formula & system & method & remark & result \\
\hline
clean (100) surface of TiN & Co atom (in C11H10Co2O5; bonded to 5 C and Co, and to Ti of the surface) of the adsorbed product of the step CCTBA → CO* + C11H10Co2O5* (CCTBA dissociates at its Co-C bond), adsorbed at a surface density of 0.86 × 10¹⁴ per cm² & r2SCAN+rVV10 & the product may have lower forms & smallest bonded Co–C distance 1.70 angstrom; Co-C bond length (max) 2.19 angstrom; cobalt–cobalt bond length 2.45 angstrom; length of the Co-Ti bond to the substrate 3.01 angstrom; Δz above the uppermost heavy atom of the adsorbate-free surface 3.0 angstrom \\
bare Ir(111) & Co atom (in C11H10Co2O5; bonded to 5 C and Co) of the adsorbed product of the step CCTBA → CO* + C11H10Co2O5* (CCTBA dissociates at its Co-C bond), coverage 0.98 per nm² & r2SCAN+rVV10 & the product may have lower forms & smallest bonded Co–C distance 1.75 angstrom; Co-C bond length (max) 1.99 angstrom; cobalt–cobalt bond length 2.49 angstrom; Δz above the uppermost heavy atom of the adsorbate-free surface 4.4 angstrom \\
fluorinated ($\bar{1}$11) facet of m-HfO$_2$ (θ_F = 18.3 nm⁻²) & Co atom (bonded to 7 C) of intact adsorbed CoCp(CO)2, adsorbed at a surface density of 0.76 × 10¹⁴ per cm² & r2SCAN+rVV10 & the surface is metastable, as it has a lower form; a bond of the surface opens & smallest bonded Co–C distance 1.67 angstrom; Co-C bond length (max) 2.09 angstrom; Δz above the uppermost heavy atom of the adsorbate-free surface 2.3 angstrom \\